| Formula | Symmetry | Case | Theory | Remark | Result | experiment |
|---|---|---|---|---|---|---|
| (110)-oriented tetragonal Ti₅Mo₃ surface | P4/mmm | 4.5 Å film | DFT-HSE06 | - | density of states within about 0.2 eV of the Fermi energy 0.706 states/eV per atom | - |
| B2 PdCu | Pm3̄m | platinum substitutional on copper, 3.12% Pt | DFT-r2SCAN | doubtful | density of states within about 0.4 eV of the Fermi energy 1.014 states/eV per atom | - |
| zinc-blende ZnS | - | silicon substitutional on zinc, 1 in 16 | DFT-HSE06 | - | calculated occupied-unoccupied gap 1.829 eV | - |
| Mg2LaPt2 | I4/mmm | Au substituting for Pt, 1 in 10 | DFT-r2SCAN | - | density of states within about 0.4 eV of the Fermi energy 0.461 states/eV per atom | - |
| rhombohedral ordered PdSe₁.₂₅S₀.₇₅ | R3 | - | DFT-PBEsol | doubtful: the cell and its end members may not have kept one structure | enthalpy of mixing ΔH_mix from the Pa3̄ end members PdSe₂ and PdS₂ 20.72 meV atom⁻¹ | - |
| Au₃Cu₂ | - | (001) slab, about 13 Å thick ({111} on the underlying tetragonal axes), with Pd for the outermost Au | DFT-HSE06 | - | WF 4.64 eV | - |
| alpha-PbO2-type SnO2 | Pbcn | Y substituting for Sn, 1 in 8 | DFT-r2SCAN | - | lattice parameter a 4.815 Å; b lattice parameter 5.774 Å; unit-cell parameter c 5.294 Å; average distance from the dopant site to its 6 nearest neighbors 2.236 Å; relative change in volume per atom 3.360 % | - |
| ScPt2Si2 | P4/nmm | - | DFT-r2SCAN | - | density of states within about 0.2 eV of the Fermi energy 0.468 states/eV per atom | - |
| (112̄0)-oriented hexagonal PtPd₅ surface | P6̄m2 | 8.2 Å film | EAM (force field) | - | surface energy 1.92 J m⁻² | - |
| (010)-oriented orthorhombic WSi₂C₃ surface | Imm2 | 9.6 Å film | r2SCAN+SOC | - | calculated bandgap energy 0.00 eV | - |
| (110)-oriented tetragonal Co₅CuGa₄ surface | P4/mmm | 6.0 Å film | HSE12s | doubtful: it includes the strain energy of another functional's geometry | surface energy 0.31 J m⁻² | - |
| monoclinic Zr₂TaSe₆ | C2/m | - | rVV10 | - | formation energy from the elements -1.09 eV atom⁻¹ | - |
| parkerite-type Ni₃Bi₂Se₂ | - | - | AM05 | - | density of states within about 0.4 eV of the Fermi energy 0.386 states/eV per atom | - |
| rhombohedral Sr₂ScRuO₆ | R3̄ | neutral strontium vacancy, 30-atom cell | DFT-PBEsol | not the ground state; doubtful: the moment doesn't fit the electron count, so bands are partly filled on this k-mesh | density of states within about 0.4 eV of the Fermi energy 0.356 states/eV per atom; spin polarisation in the vicinity of the Fermi level 16.57 %; net magnetic moment of the simulation cell (spin only) 3.209 μB; largest atomic spin magnetic moment 1.333 μB | - |
| tetragonal Sc₅Al₃ | P4/mmm | neutral helium interstitial, 32-atom cell | DFT-r2SCAN | - | max. displacement of host atoms 0.170 Å | - |
| monoclinic Cu₂ZrS₃ | Cm | - | DFT-r2SCAN | - | calculated density 4.928 g/cm3; mean nearest-neighbor separation 2.317 Å; average distance from Zr to its 4 nearest neighbors 2.553 Å | - |
| (100)-oriented tetragonal Zr₂AuGe₂ surface | P4/mbm | 10.2 Å film | rev-vdW-DF2 | - | WF 3.82 eV | - |
| ceria (CeO₂) | - | carbon substitutional on oxygen, 3.85% C | DFT-PBEsol | - | calculated max. energy gap near EF 0.513 eV; calculated occupied-unoccupied gap 0.085 eV | undoped CeO2 (Fm-3m): band gap 3.2 eV (bulk) |
| BaAu2InSn | P4/nmm | - | DFT-HSE06 | doubtful: it includes the strain energy of another functional's geometry | formation energy from the elements -0.58 eV atom⁻¹ | - |
| Hf5Zn3 | P4/mmm | (110) surface, 11.3 Å film | DFT-HSE06 | - | WF 4.31 eV | - |
| Zn5S2Te3 | I-4m2 | (100) surface, 6.2 Å film | DFT-PBEsol | - | ionisation energy 5.10 eV | - |
| orthorhombic Zr₄CN₂ | Imma | - | DFT-r2SCAN | - | calculated density 6.752 g/cm3; mean nearest-neighbor separation 2.276 Å; lattice parameter a 6.580 Å; b lattice parameter 9.212 Å; unit-cell parameter c 6.571 Å; average distance from N to its 6 nearest neighbors 2.291 Å | - |
| (010)-oriented monoclinic YbH₂O₂Cl surface | P2₁/m | 7.0 Å film | DFT-r2SCAN | 4f levels left out | calculated minimum direct band gap 5.215 eV | - |
| Sc3HfCu2 | P4mm | - | DFT-r2SCAN | - | atomic volume 19.3 A^3/atom | - |
| B-V₂O₅ | - | arsenic substitutional on vanadium, 1 in 8 | DFT-HSE06 | - | calculated max. energy gap near EF 3.104 eV; calculated occupied-unoccupied gap 3.104 eV | undoped V2O5 (Pmmn): band gap 2.2 eV |
| Zr3Ru2Si4 | C2/m | (010) surface, 4.0 Å film | DFT-HSE06 | - | calculated bandgap energy 0.00 eV | - |
| cubic PtS | Fm3̄m | - | BEEF-vdW | - | compression modulus 135 GPa | - |
| monoclinic Ge₂Sb₂SeTe₄ | Cm | - | PET-OMat-S (machine-learned potential) | without LO-TO splitting | highest-frequency Γ mode without LO–TO splitting 181 1/cm | - |
| La2PdIn2 | C2/m | (001) surface, 11.3 Å film | DFT-HSE06 | - | density of states within about 0.2 eV of the Fermi energy 0.749 states/eV per atom | - |
| CaPb2Br6 | - | sheet | mBEEF | - | CBM depth below vacuum 3.88 eV | - |
| Sb4S3Se3 | Pmc21 | sheet, 2 layers | DFT (LDA) | doubtful | CBM depth below vacuum 4.75 eV | - |
| monoclinic Au₃InGaSn | P2₁/m | - | DFT-r2SCAN | - | lattice parameter a 7.742 Å; b lattice parameter 3.991 Å; unit-cell parameter c 7.918 Å | - |